Simulation summary

| crystal | space group | functional | remark | mixing energy relative to Ag2CdSiSeTe3 and Ag2HgSiSeTe3 in the P1 structure [meV atom⁻¹] |
|---|---|---|---|---|
| Ag4CdHgSi2Se2Te6 | Cm, No. 8 | LDA | doubtful: it includes the strain energy of another functional's geometry | -0.701 |